Calculated properties

* Pd2Pt6Zr [Imm2]: r²SCAN mean density of states in a window of roughly ±0.2 eV centred on EF 0.852 states/eV per atom
* Ti2InTe4 [P2/m]: optB88-vdW (remark: doubtful) mean density of states in a window of roughly ±0.2 eV centred on EF 0.724 states/eV per atom
* Sc4AuCu2Ga [R-3m]: vdW-DF mean density of states in a window of roughly ±0.2 eV centred on EF 0.795 states/eV per atom
* Hf6CN2 [P-31m], under biaxial strain of -0.5% in the (10-10) plane: r²SCAN mean density of states in a window of roughly ±0.2 eV centred on EF 0.772 states/eV per atom, strain energy Es 1.010 meV atom⁻¹, average in-plane stress (σxx + σyy)/2 (tensile > 0) -2.062 GPa
* Hf2ZrN2 [R3m]: r2SCAN-L mean density of states in a window of roughly ±0.2 eV centred on EF 0.318 states/eV per atom
* NiAs-type scandium monotelluride, sheared by +1.5% between the [1-100] and [11-20] axes: MS0 mean density of states in a window of roughly ±0.2 eV centred on EF 0.720 states/eV per atom, strain energy Es 0.532 meV atom⁻¹, τ 0.429 GPa
* HfNi2Si2 [I4/mmm], -1% uniaxial strain along [110]: HSE06 mean density of states in a window of roughly ±0.2 eV centred on EF 0.324 states/eV per atom
* Ca5PdAg4 [P4/mmm], +0.5% strain applied along the [100] axis: rev-vdW-DF2 mean density of states in a window of roughly ±0.2 eV centred on EF 0.601 states/eV per atom
* GaPbBi2 [Fm-3m], lattice parameters set to GaSnBi2 values: LDA (VWN) (remark: doubtful) mean density of states in a window of roughly ±0.2 eV centred on EF 0.656 states/eV per atom, average vF 9.420 10⁵ m/s
* Au7Ni2 [P-31m], -1.5% strain applied along the [1-100] axis: HSEsol+SOC mean density of states in a window of roughly ±0.2 eV centred on EF 0.389 states/eV per atom
* Y3Pt2Au3 [P-62m]: PBEsol mean density of states in a window of roughly ±0.2 eV centred on EF 0.641 states/eV per atom
* ReCo3 [P63/mmc]: optB88-vdW (remark: doubtful) mean density of states in a window of roughly ±0.2 eV centred on EF 1.204 states/eV per atom
* La2Cr2C3 [C2/m]: WC mean density of states in a window of roughly ±0.2 eV centred on EF 0.659 states/eV per atom
* Fe2In3 [P-3m1], under biaxial strain of +2% in the (0001) plane: PBEsol+SOC mean density of states in a window of roughly ±0.2 eV centred on EF 0.557 states/eV per atom, maximum site-projected spin moment 2.287 μB, maximum on-site orbital magnetic moment (absolute value) 0.104 μB
* CdCuGe2P3As [P1]: r²SCAN mean density of states in a window of roughly ±0.2 eV centred on EF 0.490 states/eV per atom
* Ti2CoSi2 [P4/mbm]: HSE06 mean density of states in a window of roughly ±0.2 eV centred on EF 0.289 states/eV per atom, G_VRH 132.7 GPa, VRH-averaged elastic modulus E 322.3 GPa, stiffness matrix element C11 343.1 GPa, stiffness matrix element C12 132.0 GPa, stiffness matrix element C13 107.0 GPa
* PdAl2 [Fm-3m], at 4 GPa: r²SCAN mean density of states in a window of roughly ±0.2 eV centred on EF 0.360 states/eV per atom, average vF 11.18 10⁵ m/s
* InAl3N2P2 [Cmm2], on the lattice of InAl3N2As2: LDA mean density of states in a window of roughly ±0.2 eV centred on EF 0.212 states/eV per atom
* TiIrCu4 [F-43m]: OFR2 mean density of states in a window of roughly ±0.2 eV centred on EF 0.790 states/eV per atom
* Hf2RhHg3 [P4mm]: OFR2 mean density of states in a window of roughly ±0.2 eV centred on EF 0.535 states/eV per atom
* Sb4GaN4As [I-4m2]: SCAN (remark: doubtful) mean density of states in a window of roughly ±0.2 eV centred on EF 0.343 states/eV per atom
* Mn3FeHg2Al2 [Fmmm], lattice parameters set to Mn3FeZn2Al2 values: HSE06 mean density of states in a window of roughly ±0.2 eV centred on EF 0.274 states/eV per atom, spin polarisation in the vicinity of the Fermi level -9.10 %, maximum site-projected spin moment 4.126 μB
* RuNiCo6 [Pmm2]: r²SCAN mean density of states in a window of roughly ±0.2 eV centred on EF 0.851 states/eV per atom, spin polarisation in the vicinity of the Fermi level -49.89 %, maximum site-projected spin moment 1.870 μB
* Rh4AuCd3 [P4/mmm]: r²SCAN mean density of states in a window of roughly ±0.2 eV centred on EF 1.224 states/eV per atom
* FeMn5 [P4/mmm], on the lattice of FeNi5: r²SCAN (remark: doubtful: the cells may be in different spin or electronic states, so their differences needn't come from the stated change) mean density of states in a window of roughly ±0.2 eV centred on EF 1.043 states/eV per atom, spin polarisation in the vicinity of the Fermi level 27.15 %, maximum site-projected spin moment 2.803 μB
* δ-Pd2Al3, sheared by +1.12% between the [0001] and [11-20] axes: PBEsol mean density of states in a window of roughly ±0.2 eV centred on EF 0.231 states/eV per atom, strain energy Es 0.408 meV atom⁻¹, τ 0.740 GPa
* Sc5HfAg4 [P4/mmm]: MGGAC mean density of states in a window of roughly ±0.2 eV centred on EF 0.827 states/eV per atom
* A15 Mo3Pt, at 5 GPa: r²SCAN mean density of states in a window of roughly ±0.2 eV centred on EF 0.997 states/eV per atom
* Mo5Ni2 [C2/m], at 6 GPa: HISS mean density of states in a window of roughly ±0.2 eV centred on EF 0.487 states/eV per atom
* B3AlN3As [Pmm2]: r²SCAN mean density of states in a window of roughly ±0.2 eV centred on EF 0.083 states/eV per atom
* beta-hafnium: PBEsol mean density of states in a window of roughly ±0.2 eV centred on EF 1.759 states/eV per atom, average vF 4.165 10⁵ m/s
* Mn2Co4AlGe [P4/mmm]: r²SCAN mean density of states in a window of roughly ±0.2 eV centred on EF 0.437 states/eV per atom, spin polarisation in the vicinity of the Fermi level 61.00 %, maximum site-projected spin moment 3.102 μB